{"compound": "ZrHfCN", "space_group": "P4/mmm, #123", "system": "keeping the TiHfCN lattice", "method": "r²SCAN", "in-plane ρλ product [10⁻¹⁶ Ω m²]": 10.96, "ρ0 × λ (∥ c) [10⁻¹⁶ Ω m²]": 9.993}